At the r²SCAN level, the Σ73 (11 5 0)[001] symmetric tilt grain boundary in bcc W shows a radius of the largest interstitial hole, to the nearest nucleus of 2.18 Å.
According to r²SCAN, Σ3 [11̄0]((775̄)/(1̄ 1̄ 11)) asymmetric tilt GB of fcc Ir has a radius of the largest interstitial hole, to the nearest nucleus of 2.10 Å.
According to r²SCAN, the (413)-twinned interface between two C11b WSi₂ crystals has a radius of the largest interstitial hole, to the nearest nucleus of 2.11 Å.
At the r²SCAN level, the Σ13 (320)[001] symmetric tilt grain boundary in rock-salt TiN shows a radius of the largest interstitial hole, to the nearest nucleus of 2.15 Å.
At the r²SCAN level, the bcc Fe Σ19[1̄11](532) STGB (remark: r2SCAN probably overstates its magnetism; may depend on the cell's size) shows a radius of the largest interstitial hole, to the nearest nucleus of 1.75 Å.
According to r²SCAN, the asymmetric 61.9° grain boundary (1 -5 5)/(-7 -1 1) (Σ17) in CsCl-type ScAl (remark: a lower structure may exist; may depend on the cell's size) has a radius of the largest empty sphere, measured to the nearest nucleus of 2.51 Å.
At the r²SCAN level, (202̄5)[12̄10] symmetric tilt grain boundary in hcp Os (remark: a lower structure may exist; may depend on the cell's size) shows a radius of the largest interstitial hole, to the nearest nucleus of 2.12 Å.
According to r²SCAN, the Rh (FCC) Sigma 11 (441)/(2̄2̄5)[11̄0] asymmetric tilt GB (remark: a lower structure may exist; may depend on the cell's size) has a radius of the largest interstitial hole, to the nearest nucleus of 2.05 Å.